[HSE06] Ta₅Cu [C2/m]: E_form = 0.08 eV/atom
[MACE-MPA-0 (machine-learned potential)] Ba2HfOS3 [Immm] (remark: without LO-TO splitting): top zone-centre optical mode = 280 cm-1
[r2SCAN+SOC] V₂Al₃ [C2/m]: average DOS within approximately ±0.2 eV of the Fermi level = 0.341 states/eV per atom
[LDA] BaCdGa [P6₃/mmc], in the unit cell of BaCdSn: average DOS within approximately ±0.2 eV of the Fermi level = 1.198 states/eV per atom